Simulation summary

Q: What does GGA-PBE give for AgCuMn<sub>2</sub>Sb<sub>2</sub> (space group P-4m2, tetragonal) ((001)-plane biaxial strain: +1.5%)?
A: The net magnetic moment μ is 0.00 Bohr magnetons per atom.

Q: What does PET-OMat-S (machine-learned potential) give for TaWB<sub>4</sub> (space group P-6m2, hexagonal)?
A: The E<sub>f</sub> is -0.46 eV/atom.

Task: estimate the PBE0 result for rock-salt PbTe (space group Fm-3m).
Answer: calculated band-gap energy 1.49 eV
In experiments on it, the band gap is 0.32 eV (298 K).

Q: What does GLLB-SC give for SrMgSe2 (space group R-3m)?
A: The conduction-band effective mass is 0.42 m_e.